{"compound": "hydrogen-terminated Si0.5Ge0.5(100) (2×1 reconstruction, one hydrogen atom at each end of every dimer)", "system": "band of the rock of CH3 bonded to N (mixed with the rock of CH3 bonded to C; the lower in wavenumber of 2 such; 6 modes per cell) at the reacting site after the step Si-H* + Hf(NEtMe)4 → Si-Hf(NEtMe)3* + HNEtMe, cell area 1.2 nm²", "method": "rev-vdW-DF2", "remark": "not checked against measurements; one random arrangement of the alloy; the product may have lower forms", "infrared intensity (per cell, field normal to the surface) [km/mol]": 8.9}
{"compound": "HfZrO4 (HZO)", "space_group": "Pc, monoclinic", "system": "pair made of W replacing Hf and F replacing O, polar orthorhombic phase, Hf and Zr in alternate (001) planes, charge 0, spin 3/2, on the O site with 2 Hf and 1 Zr at a mean 2.11 Å, about C1 symmetry, nucleus: Zr with 7 O at 2.04 to 2.29 Å, 3.42 Å from the atom with the most spin", "method": "DD-PBE0 on HSE06 geometries", "remark": "hardly checked against measurements for such a metal; the isotropic part lacks core polarization", "axial ⁹¹Zr hyperfine coupling b (A∥ = a + 2b) [MHz]": -0.32}
{"compound": "otherwise clean GaAs(111)B-2×2", "system": "reaction C2H5* → H* + C2H4(g) (β-hydride elimination; the group's β H atom goes to a surface As atom that is bonded to its site) at two atoms of one trimer (As-C2H5 and bare As), 1.66 nm² surface cell", "method": "r²SCAN+rVV10", "remark": "other bonds change too; the saddle covers only part of the step; the surface rearranged as it relaxed", "zero-point correction to the activation barrier (from the start of the path) [eV]": -0.23}
{"compound": "alpha-aluminum oxide", "space_group": "R-3c, rhombohedral", "system": "pair made of Ga replacing Al and Ca replacing Al, charge -1, atom: O with 2 Al at 1.80 to 1.90 Å, 1 Ga at 1.88 Å and 1 Ca at 2.28 Å, 1.9 Å from the defect", "method": "DFT-r2SCAN", "Bader charge of O (ground state) [e]": -1.53, "change in the Bader charge of O (from the perfect crystal) [e]": 0.15}